Simulation summary

Mo at the (21-31) twin boundary in hcp Ru, one solute atom per 0.93 nm² by r2SCAN (remark: not checked against measurements; the host has moments that may be an artifact) => surface segregation energy from a substitutional site in bulk Ru, solute left at its as-cleaved site (negative if bound) -0.11 eV
an extra K atom in hydrogenated amorphous silicon, with 10% H, charge +1, mean over cells' lowest sites by r2SCAN (remark: this method missed its lab check; a learned potential made the glass) => d<sub>NN</sub> of K 2.45 angstrom
(101) face of alpha-cristobalite SiO<sub>2</sub> carrying 4.9 hydroxyls per square nanometre as single silanols, C atom (in C4H11OSi; bonded to 3 H and C) of the adsorbed product of the step O-H* + SiMe3(OEt) → O-SiMe2(OEt)* + CH4, adsorbed at a surface density of 0.61 × 10¹⁴ per cm² by r2SCAN+rVV10 (remark: the product may have lower forms) => bonded C–H distance 1.09 angstrom, C-C bond distance 1.51 angstrom, height relative to the topmost heavy atom of the surface before adsorption 1.6 angstrom
Ge(100)-2×1 surface saturated with H–Ge–Ge–SH dimers, all oriented the same way within a row, Si atom (in C3H9Si; bonded to 3 C, and to S of the surface) of the adsorbed product of the step S-H* + SiMe3(NMe2) → S-SiMe3* + HNMe2, adsorbed at a surface density of 0.78 × 10¹⁴ per cm² by PBEsol ΔSCF on r2SCAN+rVV10 geometries (remark: not checked against measurements; the product may have lower forms) => Si 2p3/2 binding energy shift with respect to Si bound to one N and 3 C in gaseous (dimethylamino)trimethylsilane -0.48 eV
HfO2 (Pca21), vacancy of Hf next to a vacancy of O, charge -3, spin 1/2, on the O site with 3 Hf at a mean 2.10 Å, about C1 symmetry by r2SCAN on HSE06 geometries (remark: the electron may be partly the host's own) => combined contribution of all hafnium atoms to the net spin magnetisation 0.64 electrons, combined contribution of all oxygen atoms to the net spin magnetisation 0.37 electrons
H<sub>2</sub>S on fluorinated β-Ga<sub>2</sub>O<sub>3</sub>(010) (2.9 terminal F and 8.7 bridging F per nm²), not dissociated, surface concentration 0.73E14 cm-2 by r2SCAN+rVV10 (remark: the surface is metastable, as it has a lower form) => slab deformation energy 0.65 eV, adsorbate contribution to the deformation energy 0.02 eV, interaction energy between the deformed adsorbate and the deformed surface -1.94 eV, nonlocal correlation contribution to the adsorption energy (dispersion) -0.16 eV, change in vibrational zero-point energy (ZPE) due to adsorption 0.10 eV, top harmonic vibrational wavenumber of the adsorbate 2687 cm^-1
GaN(10-10), with one OH on each top Ga and one H on each top N, etch step *Ga + *OH + HCl(g) → *Ga-Cl + H2O(g) (HCl turning OH into H2O), 0.99 nm² cell by r2SCAN+rVV10 => interatomic distance between the newly bonded Ga and Cl atoms in the product 2.20 angstrom
gas-phase ion-pair formation e⁻ + 2-C4F6 → CF3CCCF2⁺ + F⁻ + e⁻, parent molecule: hexafluoro-2-butyne by B2GP-PLYP-D3(BJ)//ωB97X-D3(BJ) (remark: not checked against measurements) => thermodynamic threshold energy at 0 K 10.07 eV
180° domain wall on the (10-10) plane in wurtzite ZnO, IDB* (zigzag) inversion domain wall, biaxial strain +2% normal to the polar axis by HSE06 on r2SCAN+rVV10 geometries (remark: not checked against measurements; small changes of the gap are unreliable) => theoretical bandgap (of a single domain, on the supercell's k-mesh) 2.5 eV, theoretical bandgap (with the walls, on the supercell's k-mesh) 2.5 eV, valence band maximum relative to that of a single domain 0.02 eV, conduction band minimum relative to that of a single domain 0.02 eV
N dangling bond (backed by three Ga) with added H near the interface of SiO2 on GaN(1-100), within GaN, 1.0 Å from interface no. 1 by HSE06 (remark: one site in one model; shallow levels aren't counted; a lower structure may be missing) => lowest-energy charge state over the entire GaN bandgap 0.00 e
the gas-phase dissociative electron attachment e⁻ + WO(OMe) → WO + OCH3⁻ by PBE0-D3(BJ)//ωB97X-D3(BJ) (remark: not checked against measurements; a ground state's spin is unsure) => thermodynamic threshold energy at 0 K 3.12 eV
β-Si<sub>3</sub>N<sub>4</sub>(0001) (6.0 NH<sub>2</sub>/nm², 6.0 NH/nm²), surface N atom (bonded to H, N and 2 Si; donating an H bond to N; 1.4 Å below the adsorbate-free surface's top heavy atom) beside reacted XeF2 (split into Xe (with no bond to the surface), F (with no bond to the surface) and F (on Si)), adsorbed at a surface density of 0.67 × 10¹⁴ per cm² by HSE06 ΔSCF on r2SCAN+rVV10 geometries (remark: its lab check passed, but had no case like this; other products may be lower) => N 1s binding energy (referenced to the vacuum level of the adsorbate-free surface, calibrated to one measured line) 403.84 eV, ΔBE(N 1s) vs. the substrate peak 3.41 eV
(CH₃)₂NNH₂ adsorbed on CH₂CHCHCH₂-precovered Mo(110) with 1.8 CH₂CHCHCH₂ per nm², in-plane cell area 1.12 nm² by rev-vdW-DF2 => minimum bond length from adsorbed-species nitrogen to surface molybdenum 2.29 angstrom, length of the C–N bond in the adsorbed state 1.48 angstrom, N–N bond distance in the adsorbate 1.47 angstrom
anatase-phase TiO<sub>2</sub> in which 1 Ga and 1 V replace Ti atoms in a cell of 8 formula units, lowest-energy configuration found, relaxed to zero stress, space group P-42m, parent anatase axes with a ≤ b, single domain at 0 K and constant strain by PBEsol (remark: the same calculation in r2SCAN+rVV10 missed its lab check) => effective dielectric constant along the b axis over a ±1 MV/cm field range 61.6, P<sub>ind</sub> along b at 1 MV/cm 5.37 μC cm⁻², dielectric energy density at an applied field of 1 MV/cm in the b direction 2.66 J/cm³
the reaction CF3C(O)CC(CF3)O* → CC(CF3)O* + CF3CO* on Ir(111) by harmonic transition-state theory on RPBE//rev-vdW-DF2 => log10(k<sub>1</sub>/s⁻¹), forward step, T = 200 °C 5.1, log10(k<sub>1</sub>/s⁻¹), forward step, T = 300 °C 6.4, log10(k<sub>1</sub>/s⁻¹), forward step, T = 400 °C 7.3, log10 of the reverse rate coefficient in s⁻¹ per surface site at 300 °C, for unit coverages of the reacting species 3.5
(Al, Nb)-codoped t-HfO<sub>2</sub> (P42/nmc) with dopants on 3.12% and 3.12% of cation sites, respectively, zero pressure, one Hf<sub>30</sub>AlNbO<sub>64</sub> SQS by r2SCAN+rVV10 => crystal volume per cation-sublattice site 33.06 Å^3